Simulation summary

PBE gives HLuO2 (space group Pmn21) a crystallographic density D_x of 7.733 g/cm^3, a nearest-neighbor distance averaged over all atoms of 1.473 Å, a unit-cell edge length a of 3.420 Å, a lattice parameter b of 4.819 Å, a cell length c of 5.420 Å and an average nearest-neighbor distance at the 6-coordinate Lu site of 2.267 Å.